First-principles data

Si dangling bond back-bonded to three C atoms near the SiO2/4H-SiC(1-100) interface, site 0.3 Å into 4H-SiC from slab interface 1; HISS (remark: one site in one model; the same calculation in HSE06 failed its lab check); thermodynamic charge-state transition energy (+1/0) measured from the valence band top of 4H-SiC 1.86 eV; thermodynamic charge-state transition energy (0/-1) measured from the valence band top of 4H-SiC 3.44 eV
V_O near the Al2O3/4H-SiC(0001) interface, 0.5 Å into the amorphous Al2O3 from interface 2, the C face, (000-1), of 4H-SiC against Al2O3, at a site bonded to 1 Al + 1 C; TASK (remark: one site in one model; not converged with the cell's size; the same calculation in HSE06 missed its lab check); thermodynamic charge-state transition energy (0/-2) measured from the valence band top of 4H-SiC 0.80 eV